## La2AuP2O(110) slab [C2/m, #12], 4.0 Å thick film
HSEsol+SOC results
remark: doubtful: it includes the strain energy of another functional's geometry
specific surface energy: 0.96 J m⁻²

## NbRhPtZn [I-4m2, #119]
r²SCAN results
density of states within about 0.4 eV of the Fermi energy: 0.444 states/eV per atom